DFT results

HSE predicts that Sc2V3O8 (space group C2/m, no. 12) has a largest spin moment on one atom of 1.603 μB.
HSE predicts that a BaIrPdO6(11-20) slab (space group P312, no. 149) (10.5 Å film) has a largest spin moment on one atom of 0.691 μB.
GGA-PBEsol predicts that a Rb4NiO4(010) slab (space group C2/m, no. 12) (6.3 Å film) has a largest spin moment on one atom of 0.948 μB.
r²SCAN gives CrHfCN (space group P3m1) a largest spin moment on one atom of 2.577 μB.
vdW-DF-cx gives a RbFeO6I(11-20) slab (space group P312, no. 149) (7.5 Å film) a largest spin moment on one atom of 3.942 μB.
TM predicts that a Cr2Ag2SbS6(010) slab (space group C2/m, no. 12) (16.1 Å film) has a largest spin moment on one atom of 2.751 μB.
MVS gives Fe2Nb2O7 (space group C2/m, no. 12) a largest spin moment on one atom of 3.687 μB.
DD-r2SCANH gives CmCl3 (space group P6_3/m, no. 176) a largest spin moment on one atom of 6.590 μB.
vdW-DF2 gives a SrCrF6(11-20) slab (space group R-3m, no. 166) (3.6 Å film) a largest spin moment on one atom of 1.829 μB.
r2SCAN+rVV10 gives CaCoO2 (space group Cmmm, no. 65) a largest spin moment on one atom of 2.617 μB.
MS-PBEl gives CsNiI3 (space group P6_3/mmc, no. 194) (remark: not the ground state) a largest spin moment on one atom of 1.437 μB.
GGA-PBEsol gives Bi substituting for Ca in Ca2Nb2O7 (space group C2/m) (1 in 6) (remark: doubtful: the result may have an error that comes from the set-up or the analysis) a largest spin moment on one atom of 0.127 μB.